Task: estimate the DFT (PBEsol) result for NaFeO3 in R-3c (remark: not the ground state; doubtful: the gap is so narrow that the bands may be crossed or inverted).
Answer: calculated Eg (direct) 0.188 eV

Task: estimate the r2SCAN+rVV10 result for monoclinic CaAl2O4 in No. 11 (+0.8% biaxial strain in the (001) plane).
Answer: calculated Eg (direct) 5.796 eV

Task: estimate the r2SCAN meta-GGA result for YSc5WO12 in P1 (-1% biaxial strain in the (001) plane) (remark: without LO-TO splitting).
Answer: highest optical phonon frequency at Γ 842 1/cm

Task: estimate the vdW-DF3-opt1 result for Ti2NbSi3 in P-6m2 (remark: doubtful: it includes the strain energy of another functional's geometry).
Answer: formation energy -0.4 eV per atom

Q: What does AM05 give for hexagonal MnSi2 in No. 180?
A: The electronic density of states near the Fermi level (within about 0.2 eV) is 0.445 states/eV per atom, the degree of spin polarisation around EF is 57.26 % and the maximum local spin moment is 1.022 μ_B.

Q: What does optB86b-vdW give for MgNiP in P4/nmm?
A: The formation energy is -0.6 eV per atom.

Q: What does SevenNet-l3i5+D3(BJ) (machine-learned potential) give for monoclinic NbOIBr2 in No. 5?
A: The atomic volume is 28 Å3/atom.

Task: estimate the r2SCAN meta-GGA result for tetragonal RuAgZn2 in No. 123 (on the lattice of RuCuZn2).
Answer: ρλ along the c-axis 17.52 10⁻¹⁶ Ω m²